Simulation summary

VWCN (R-3m) by GGA-PBEsol (remark: without LO-TO splitting) => highest Γ-point phonon frequency 743 cm⁻¹